First-principles data

Crystal & Space group & System & Functional & Remark & Result \\
\hline
NbTi2SiC4 & P3m1 & N substituting for C (next to 3 Si and 1 Ti), 1 in 16 & r²SCAN+SOC & doubtful: it includes the strain energy of another functional's geometry & substitution energy -1.19 eV \\
In6 Pt1 Sr2 & P-3m1 & - & PET-OMat-S (machine-learned potential) & - & volume 26.9 Å³/atom \\
RuRhCoAl & P3m1 & (11-20) surface, 8.2 Å film & PBEsol & - & density of states within about 0.2 eV of the Fermi level 1.217 states/eV per atom; spin polarisation near the Fermi level -20.56 %; largest spin moment on one atom 1.848 μB \\
Hf2TiIrO8 & Cmm2 & - & r2SCAN & - & volume 11.6 Å³/atom \\